Calculated properties

compound & symmetry & case & method & result \\
\hline
TiSi2 & Cmcm & on the lattice of ZrSi2 & PBEsol+DMFT & largest persistent d-electron local moment in the paramagnet 0.086 μ_B; max. d-shell μ$_{inst}$ 1.633 μ_B; ratio of the quasiparticle effective mass to the band mass 1.133 \\
Hf$_{5}$Ta & P-62m, hexagonal & - & OFR2 & average volume per atom 21.1 A^3/atom \\
Sc$_{2}$AlN$_{3}$ & Pmmn, orthorhombic & - & B1WC & calculated smallest valence-to-conduction band gap at the same k-point 1.478 eV \\
In$_{5}$AlP$_{4}$As$_{2}$ & P3m1, trigonal & - & LDA & E$_{form}$ -0.26 eV atom⁻¹ \\
Zr$_{5}$Ni$_{3}$ & P4/mmm, tetragonal & - & PET-OMat-S (machine-learned potential) & average volume per atom 18.0 A^3/atom \\
GeSi$_{3}$ & R-3, rhombohedral & - & PBEsol & average volume per atom 18.6 A^3/atom \\
MgGeBi$_{2}$ & I-42d, tetragonal & - & PBEsol & polycrystalline shear modulus in the Voigt-Reuss-Hill approximation 11.56 GPa; modulus of elasticity (Hill average) 31.35 GPa; elastic stiffness coefficient c$_{11}$ 48.55 GPa; elastic stiffness coefficient c$_{12}$ 31.77 GPa; elastic stiffness coefficient c$_{13}$ 31.21 GPa; elastic stiffness coefficient c$_{33}$ 42.79 GPa \\
Na$_{2}$PbI$_{4}$ & Cmmm, orthorhombic & -1.2% biaxial strain in the (001) plane & LDA & average volume per atom 34.5 A^3/atom \\
ScTaO$_{4}$ & I-4m2, tetragonal & -2.25% uniaxial strain along [001] & PET-OMAD-S (machine-learned potential) & strain energy E$_{s}$ 2.622 meV per atom; uniaxial stress (tension positive) -2.886 GPa \\
Ga$_{5}$P$_{3}$AsSb & R3m, rhombohedral & - & PET-MAD-S 1.6 (machine-learned potential) & elastic stiffness coefficient c$_{44}$ 38.16 GPa; isotropic Poisson ratio (VRH) 0.242; empirical-model Hv 6.376 GPa; v$_{L}$ (polycrystal) 5.116 km s⁻¹; transverse sound velocity v$_{t}$ of the polycrystalline aggregate 2.983 km s⁻¹; elastic Debye temperature θ$_{D}$ 349.8 K \\
AuGaS$_{2}$ & I-42d, tetragonal & - & r2SCAN0+SOC & calculated smallest valence-to-conduction band gap at the same k-point 1.820 eV \\
NbMoS$_{4}$ & Amm2, orthorhombic & - & TASK & mean density of states in a window of roughly ±0.2 eV centred on E$_{F}$ 0.393 states/eV per atom \\
Hg$_{2}$MgZn$_{3}$S$_{6}$ & Cm, monoclinic & +2.25% shear strain between [001] and [010] & PBEsol & strain energy E$_{s}$ 0.729 meV per atom; shear stress component 0.478 GPa \\
Al4Se3SCl4 & P3m1 & - & LDA & maximum phonon frequency at Γ (simulation cell) 571.4 cm⁻¹; mixing enthalpy with respect to P3m1 AlSCl and P3m1 AlSeCl 2.118 meV per atom \\
Ir3Cu & R-3m & - & r2SCAN & mean density of states in a window of roughly ±0.2 eV centred on E$_{F}$ 0.753 states/eV per atom; Fermi velocity averaged over the Fermi surface 5.850 10⁵ m/s; polycrystalline shear modulus in the Voigt-Reuss-Hill approximation 165.3 GPa; modulus of elasticity (Hill average) 421.3 GPa; elastic stiffness coefficient c$_{11}$ 604.4 GPa; elastic stiffness coefficient c$_{12}$ 184.5 GPa \\
Hf$_{5}$Au & P4/mmm, tetragonal & - & HSE06 & calculated band gap 0.00 eV \\